Calculated properties

According to PBEsol, KLiTlAs [R3m] (on the lattice of KLiTlSb) has an avg. NN distance r_NN of 3.023 Å and a mean distance d_avg of the 3 nearest atoms from the As site of 2.719 Å.
According to r²SCAN, HfV2Ta6C6 [Immm] (-3.6% biaxial strain in the (010) plane, other dimensions held) has an avg. NN distance r_NN of 2.078 Å, a shortest Hf–neighbor distance in the first coordination shell of 2.164 Å and a maximum first-shell bond length around hafnium of 2.164 Å.